Experimentally, SiC (α, P63mc) has a hole mass of 1 m_e (weighted average). Calculations on 39H-SiC (space group P3m1) with r²SCAN yield an electron density-of-states effective mass of 0.76 mₑ, an effective conduction band density of states (300 K) of 1.7e+19 cm⁻³, an energy difference between the first and second conduction bands of 0.04 eV, a hole effective mass of 1.9 mₑ, a density-of-states mass m_d* for holes of 1.3 mₑ and an effective DOS N_v (T = 300 K) of 3.9e+19 cm⁻³.
Calculations on LiAgO2 (space group P42/mmc) with r²SCAN yield an electron density-of-states effective mass of 1.7 mₑ, an effective conduction band density of states (300 K) of 5.4e+19 cm⁻³, an energy difference between the first and second conduction bands of 0.74 eV, a hole effective mass of 2.5 mₑ, a density-of-states mass m_d* for holes of 5.9 mₑ and an effective DOS N_v (T = 300 K) of 3.6e+20 cm⁻³.
Calculations on K2NaUCl6 (space group P21/c) with r2SCAN+U yield an electron density-of-states effective mass of 14 mₑ, an effective conduction band density of states (300 K) of 1.3e+21 cm⁻³, a CB1–CB2 separation within the CBM spin channel of 0.00 eV, a separation between the spin-up and spin-down conduction band minima of 0.25 eV, a density-of-states mass m_d* for holes of 33 mₑ and an effective DOS N_v (T = 300 K) of 4.7e+21 cm⁻³.
With r2SCAN+U, we obtain for Cu2Mn3O8 (space group C2/m) an electron density-of-states effective mass of 5.5 mₑ, an effective conduction band density of states (300 K) of 3.2e+20 cm⁻³, a CB1–CB2 separation within the CBM spin channel of 0.09 eV, a hole effective mass of 8.9 mₑ, a density-of-states mass m_d* for holes of 8.3 mₑ and an effective DOS N_v (T = 300 K) of 6e+20 cm⁻³.
With r2SCAN+rVV10, we obtain for CsRb3Ag2Sb2 (space group Pm) an electron density-of-states effective mass of 0.43 mₑ, an effective conduction band density of states (300 K) of 7e+18 cm⁻³, an energy difference between the first and second conduction bands of 0.31 eV, a hole effective mass of 3.7 mₑ, a density-of-states mass m_d* for holes of 7.1 mₑ and an effective DOS N_v (T = 300 K) of 4.7e+20 cm⁻³.
With r²SCAN, we obtain for La3Gd5O12 (space group I212121) an electron density-of-states effective mass of 0.49 mₑ, an effective conduction band density of states (300 K) of 8.5e+18 cm⁻³, a CB1–CB2 separation within the CBM spin channel of 0.19 eV, a separation between the spin-up and spin-down conduction band minima of 0.04 eV, a hole effective mass of 5.0 mₑ and a density-of-states mass m_d* for holes of 5.1 mₑ.
With r2SCAN+U+rVV10, we obtain for TlCo2SbCl8 (space group C2/m) an electron density-of-states effective mass of 11 mₑ, an effective conduction band density of states (300 K) of 9.3e+20 cm⁻³, a CB1–CB2 separation within the CBM spin channel of 0.25 eV, a hole effective mass of 5.1 mₑ, a density-of-states mass m_d* for holes of 9.2 mₑ and an effective DOS N_v (T = 300 K) of 7e+20 cm⁻³.
Calculations on C24H24N2O2 (space group P-1) with r2SCAN+rVV10 yield an electron density-of-states effective mass of 3.1 mₑ, an effective conduction band density of states (300 K) of 1.4e+20 cm⁻³, an energy difference between the first and second conduction bands of 0.69 eV, a hole effective mass of 3.5 mₑ, a density-of-states mass m_d* for holes of 4.3 mₑ and an effective DOS N_v (T = 300 K) of 2.2e+20 cm⁻³.
Calculations on KCuPu2Te4 (space group Cmcm) with r2SCAN+rVV10 yield an electron density-of-states effective mass of 16 mₑ, an effective conduction band density of states (300 K) of 1.6e+21 cm⁻³, a CB1–CB2 separation within the CBM spin channel of 0.00 eV, a hole effective mass of 0.91 mₑ, a density-of-states mass m_d* for holes of 0.82 mₑ and an effective DOS N_v (T = 300 K) of 1.9e+19 cm⁻³.
Calculations on FrZnVP6O18 (space group P1) with r2SCAN+U yield an electron density-of-states effective mass of 10 mₑ, an effective conduction band density of states (300 K) of 8.5e+20 cm⁻³, a CB1–CB2 separation within the CBM spin channel of 1.87 eV, a separation between the spin-up and spin-down conduction band minima of 1.24 eV, a hole effective mass of 22 mₑ and a density-of-states mass m_d* for holes of 9.4 mₑ.
With r2SCAN+rVV10, we obtain for NaTlAgCl3 (space group P21/m) an electron density-of-states effective mass of 0.90 mₑ, an effective conduction band density of states (300 K) of 2.1e+19 cm⁻³, an energy difference between the first and second conduction bands of 1.40 eV, a hole effective mass of 2.0 mₑ, a density-of-states mass m_d* for holes of 3.4 mₑ and an effective DOS N_v (T = 300 K) of 1.6e+20 cm⁻³.
Calculations on C8H4N2O2 (space group P21/c) with r2SCAN+rVV10 yield an electron density-of-states effective mass of 12 mₑ, an effective conduction band density of states (300 K) of 1e+21 cm⁻³, an energy difference between the first and second conduction bands of 0.00 eV, a hole effective mass of 2.1 mₑ, a density-of-states mass m_d* for holes of 2.5 mₑ and an effective DOS N_v (T = 300 K) of 9.6e+19 cm⁻³.